Calculated properties

r2SCAN meta-GGA gives ZrVCrN3 (space group P3m1, no. 156) (biaxially strained by +1.5% in the (0001) plane) a net magnetic moment of 0.74 μB/atom.
r2SCAN meta-GGA gives FeCo8 (space group I4/mmm) a net magnetic moment of 1.92 μB/atom.
MACE-MPA-0 (machine-learned potential) predicts that TiSSe4O12 (space group P-1) has a bulk modulus of 36 GPa.
r2SCAN+rVV10 predicts that VCoSc2O6 (space group R3, no. 146) has a net magnetic moment of 0.40 μB/atom.
r2SCAN+D3(BJ) predicts that RhSeSO8 (space group Cm) has a largest spin moment on one atom of 0.575 μB.
DFT (PBEsol) predicts that RuLaSi2 (space group Cmcm, no. 63) (in the LaFeSi2 lattice) has a density of states within about 0.2 eV of the Fermi level of 0.557 states/eV per atom.
r2SCAN meta-GGA predicts that Mg3SSe2 (space group P3m1, no. 156) has a volume of 24.9 Å³/atom.
PBEsol+DMFT gives Pt3Co3MoTi (space group P-4m2, no. 115) (biaxially strained by -1.5% in the (001) plane) a largest lasting moment of a d shell in the paramagnet of 0.872 μB, a largest instantaneous moment of a d shell of 1.782 μB and a mass enhancement of the quasiparticles of 1.834.
HSE06 hybrid DFT predicts that SnPbK2GeTe4 (space group Cm, no. 8) has a calculated smallest direct gap of 1.436 eV and a median energy of the optical transitions of 3.613 eV.
r2SCAN meta-GGA gives CoIr4Ru3 (space group Amm2, no. 38) (under uniaxial strain of +3% in the [100] direction, other dimensions fixed) a mean distance to the nearest neighbour of 2.646 Å, a shortest distance from Co to its first shell of neighbours of 2.662 Å and a longest distance from Co to its first shell of neighbours of 2.696 Å.
DFT (PBEsol) predicts that InHgAs (space group C2/m, no. 12) has a shortest distance from As to its first shell of neighbours of 2.613 Å and a longest distance from As to its first shell of neighbours of 3.203 Å.
r2SCAN meta-GGA predicts that SnGa2GeO7 (space group Cm, no. 8) (in the In2SnGeO7 lattice) has a mean electron effective mass of 0.22 m_e.
rMS-RPBEl gives Ga4CdSe7 (space group C2/c, no. 15) (remark: doubtful: it includes the strain energy of another functional's geometry) a formation energy of -0.46 eV/atom.
r2SCAN+D3(BJ) gives ScSiSe3 (space group R-3, no. 148) (biaxially strained by +4.5% in the (0001) plane) an energy relative to the unstrained cell of 35.90 meV/atom and a mean in-plane stress, positive in tension of 5.075 GPa.
DFT-LDA predicts that GdNiO2 (space group P4/mmm) has a net magnetic moment of 1.74 μB/atom.
PET-OMat-S (machine-learned potential) predicts that ordered CdS0.75Se0.25 (space group Pmm2, no. 25) (remark: doubtful: it includes the strain energy of another functional's geometry) has a formation energy of -0.39 eV/atom.
DFT (PBEsol) predicts that ScCsO2 (space group R-3m, no. 166) has a volume of 15.7 Å³/atom.
rev-vdW-DF2 gives Sb10Te3 (space group R-3m, no. 166) a density of states within about 0.4 eV of the Fermi level of 0.203 states/eV per atom.
DFT (PBEsol) predicts that ZnPt6W (space group P4/mmm, no. 123) has a formation energy of -0.35 eV/atom.
HSE06+D3 gives LaClAt2 (space group R3m, no. 160) a calculated band gap of 2.86 eV.
B1WC gives VSrO3 (space group P21/m, no. 11) a largest spin moment on one atom of 0.980 μB.
HISS predicts that hexagonal SrNiO3 (space group P63/mmc) (-3% uniaxial strain along [1-100]) has a calculated band gap of 3.60 eV.
optB88-vdW gives OsSe2Br12 (space group C2/m, no. 12) a net magnetic moment of 0.13 μB/atom.
MACE-MPA-0 (machine-learned potential) gives Pt3ZrGe2Si2 (space group Pm, no. 6) a formation energy of -0.48 eV/atom.
r2SCAN meta-GGA predicts that AlCu3Pt (space group Imm2, no. 44) has a density of states within about 0.2 eV of the Fermi level of 0.296 states/eV per atom.
DFT (PBEsol) gives ScMn2 (space group Fd-3m) a volume of 13.4 Å³/atom.
r2SCAN meta-GGA gives Tl4SiGeS10 (space group P1) a density of 4.436 g/cm³, a mean distance to the nearest neighbour of 2.276 Å, a lattice constant a of 7.288 Å, a lattice constant b of 7.317 Å, a lattice constant c of 10.34 Å and a mean distance from the Tl site to its 4 nearest neighbours of 2.598 Å.
When BaMoO4 (scheelite, I41/a) is measured, the optical gap is 4.3 eV (powder, solid-state synthesis at 900 C, crystallite size 154 nm, UV-Vis absorption). DD-PBE0 gives barium molybdate(VI) (BaMoO4) (space group I41/amd, no. 141) a calculated band gap of 6.93 eV.
DFT (PBEsol) predicts that ZnCu2Sc (space group P4/mmm, no. 123) (P4/mmm-ordered, unlike-pair fraction 33%) has a volume of 14.5 Å³/atom.
rev-vdW-DF2 gives ordered Zr0.5Ti2.5C2 (space group P3m1, no. 156) a calculated band gap of 0.00 eV.
HSE06 hybrid DFT gives Al3Ag2Sr (space group P6/mmm, no. 191) (remark: doubtful: it includes the strain energy of another functional's geometry) a formation energy of -0.29 eV/atom.
DFT (PBEsol) gives Al3Ag2IrHf3 (space group P-62m, no. 189) (12 GPa) a density of states within about 0.2 eV of the Fermi level of 0.627 states/eV per atom.